First-principles data

Compound; Space group; System; Method; Specific surface energy [J m-2]
FrK2As (0001) surface; P63cm; -; r2SCAN meta-GGA; 0.13
Y2CrNiSi4 (013) surface; Pmmn; -; r2SCAN meta-GGA; 1.63
RbBe2(BO3)F2 (0001) surface; R32; -; r2SCAN meta-GGA; 0.40
Th3P4-type Sm3S4 (110) surface; -; -; r2SCAN meta-GGA; 0.83
BaLa3Y2ScHfO12 (110) surface; P1; -; r2SCAN meta-GGA; 1.29
ScIr6Sn; Fm-3m; (110) surface; r2SCAN meta-GGA; 2.18
Li2SnTe3; Cmc21; (201) surface; r2SCAN+rVV10; 0.40
Mg2SiSe4 (001) surface; I-4; -; r2SCAN+rVV10; 0.64
VCrAl (10-11) surface; P3m1; -; r2SCAN meta-GGA; 2.08
Fe7B3; P63mc; (10-10) surface; DFT (PBEsol); 2.95
Hf3O (10-11) surface; R-3c; -; DFT (PBEsol); 2.28
TeO3 (11-1) surface; C2/c; -; r2SCAN meta-GGA; 0.62
FeGaO3 (21-30) surface; P63/mmc; -; r2SCAN+U; 1.15
La4Y2O9 (110) surface; C2/m; -; r2SCAN meta-GGA; 0.96
LaCoB4 (211) surface; Pbam; -; r2SCAN meta-GGA; 1.64
CsZr3F13 (10-11) surface; P-3m1; -; r2SCAN meta-GGA; 0.26